Simulation summary

In experiments on FeSb2 (Pnnm), the density is 8.27 g/cm³ (marcasite, from X-ray cell). When iron diantimonide [Pnnm] is calculated with DFT (PBE), the ρ is 8.15 g/cc, the energy above the convex hull of competing phases is -6 meV per atom, the cohesive energy is 3.45 eV atom⁻¹ and the N(EF) is 0.21 per eV per atom. When Co₂MoV [Fm-3m] is calculated with r2SCAN meta-GGA, the ρ is 8.58 g/cc, the cohesive energy is 4.93 eV atom⁻¹ and the N(EF) is 0.812 per eV per atom. When Nb₃RbO₆ [P-62m] is calculated with DFT (PBE), the ρ is 4.59 g/cc, the energy above the convex hull of competing phases is 37 meV per atom, the cohesive energy is 6.44 eV atom⁻¹ and the N(EF) is 0.34 per eV per atom. Measurements on AgBiTe2 (room-temperature phase, hexagonal) find a density of 8.3 g/cm³ (298 K, not thermodynamically stable, X-ray). When silver bismuth ditelluride [R-3m] is calculated with r2SCAN meta-GGA, the ρ is 8.01 g/cc, the energy above the convex hull of competing phases is 22 meV per atom and the cohesive energy is 2.61 eV atom⁻¹. We ran r²SCAN+rVV10 on InBa₂S₃Br [Ama2] and found that its ρ is 4.29 g/cc and its cohesive energy is 4.33 eV atom⁻¹. When Be₃SrO₄ [P-62c] is calculated with DFT (PBEsol), the ρ is 3.67 g/cc. When Y3GaO6 [Cmc21] is calculated with r2SCAN meta-GGA, the ρ is 5.42 g/cc, the energy above the convex hull of competing phases is 1 meV per atom and the cohesive energy is 6.67 eV atom⁻¹. We ran r²SCAN+U on Pd₃NiNa₄F₁₂ [R3] and found that its ρ is 4.41 g/cc and its energy above the convex hull of competing phases is 18 meV per atom. When AlCo₂Si₂ [P-3m1] is calculated with DFT (PBE), the ρ is 5.39 g/cc, the energy above the convex hull of competing phases is 8 meV per atom, the cohesive energy is 5.05 eV atom⁻¹ and the N(EF) is 0.30 per eV per atom. When Bi₃LaO₂S₄ [Pmma] is calculated with DFT (PBE), the ρ is 6.68 g/cc and the cohesive energy is 4.24 eV atom⁻¹. We ran r2SCAN meta-GGA on CoNbGe [P4/nmm] and found that its ρ is 8.80 g/cc, its energy above the convex hull of competing phases is 131 meV per atom, its cohesive energy is 5.39 eV atom⁻¹ and its N(EF) is 0.40 per eV per atom. We ran r²SCAN+U on Mn₂CuF₆ [C2] and found that its ρ is 4.28 g/cc and its energy above the convex hull of competing phases is 21 meV per atom. We ran DFT (PBE) on ordered Ge₀.₂₅Si₀.₇₅O₂ [P-4] and found that its ρ is 2.52 g/cc, its energy above the convex hull of competing phases is 11 meV per atom and its cohesive energy is 6.01 eV atom⁻¹. Experimentally, Rb2SeCl6 (Fm-3m) has a density of 3.07 g/cm³ (cubic I1_1). We ran r²SCAN+rVV10 on Rb₂SeCl₆ [Fm-3m] and found that its ρ is 3.15 g/cc, its energy above the convex hull of competing phases is -103 meV per atom and its cohesive energy is 2.77 eV atom⁻¹. Experimentally, AlTh2 (I4/mcm) has a density of 9.63 g/cm³ (CuAl2 type (C16), calculated from measured cell, X-ray). When AlTh₂ [I4/mcm] is calculated with r2SCAN meta-GGA, the ρ is 9.63 g/cc, the energy above the convex hull of competing phases is -6 meV per atom, the cohesive energy is 5.41 eV atom⁻¹ and the N(EF) is 0.97 per eV per atom. We ran r2SCAN meta-GGA on ThLu₂SrO₆ [Pmc2₁] and found that its ρ is 8.75 g/cc, its energy above the convex hull of competing phases is 60 meV per atom and its cohesive energy is 7.09 eV atom⁻¹.